Computed values

When Co1 Fe2 Pd1 (No. 123) is calculated with GGA-PBE, the lowest optical phonon at the zone centre (negative if imaginary) is 113.1 cm⁻¹.

We ran GGA-PBEsol on Ag1 Ga1 Se1 Te1 (No. 156) and found that its lowest optical phonon at the zone centre (negative if imaginary) is 70.92 cm⁻¹.